Compound; Symmetry; Case; Method; Result
CdIr4; R-3m; (0001) in-plane biaxial strain of -1.5%; PET-OMat-S (machine-learned potential); "strain energy 12.34 meV atom⁻¹; average in-plane stress (tensile positive) -8.790 GPa"
GeRb2S3; C2/m; (001) in-plane biaxial strain of +4.5%; AM05; "strain energy 10.40 meV atom⁻¹; average in-plane stress (tensile positive) 1.019 GPa"
AlFe3GeMo3; Pm; (010) in-plane biaxial strain of +1.6%; PET-OMat-S (machine-learned potential); "strain energy 7.052 meV atom⁻¹; average in-plane stress (tensile positive) 4.837 GPa"
CaCoO6Si2; C2/c; +1% uniaxial deformation along [010]; MACE-MPA-0 (machine-learned potential); "strain energy 0.411 meV atom⁻¹; longitudinal stress in uniaxial tension (+) or compression (−) 1.151 GPa"
CoMo3Ru3; R3m; (0001) in-plane biaxial strain of +3%; PET-OMat-S (machine-learned potential); "strain energy 34.57 meV atom⁻¹; average in-plane stress (tensile positive) 12.09 GPa"
AuSn8Sb; C222; -0.8% biaxial strain in the (001) plane; DFT-PBE; "strain energy 0.586 meV atom⁻¹; average in-plane stress (tensile positive) -0.348 GPa"
ordered Ge0.5Si0.5O2; C2; (001) in-plane biaxial strain of -1.2%; rigid-ion Morse (force field); "strain energy 1.738 meV atom⁻¹; average in-plane stress (tensile positive) -1.219 GPa"
ordered Hf1.5Zr0.5N; Amm2; (100) in-plane biaxial strain of -1.5%; SevenNet-l3i5 (machine-learned potential); "strain energy 6.376 meV atom⁻¹; average in-plane stress (tensile positive) -4.358 GPa"
As2Ge2Te5; P-3m1; +3% uniaxial deformation along [11-20]; rev-vdW-DF2; "strain energy 5.143 meV atom⁻¹; longitudinal stress in uniaxial tension (+) or compression (−) 1.980 GPa"
CoFeMn; P3m1; +2.4% uniaxial deformation along [11-20]; MEAM (force field); "strain energy 3.040 meV atom⁻¹; longitudinal stress in uniaxial tension (+) or compression (−) 3.339 GPa"
GaTe; -; 2D sheet, in-plane uniaxial ε = +3%, ⊥ shortest lattice translation, other dimensions kept constant; PBE+D3(BJ); "strain energy 5.746 meV atom⁻¹; uniaxial stress as force per unit width (positive for tension) 1.673 N/m"
Ti2NbTa2C5; C2/m; +0.75% biaxial strain in the (100) plane; SevenNet-0 (machine-learned potential); "strain energy 1.668 meV atom⁻¹; average in-plane stress (tensile positive) 3.249 GPa"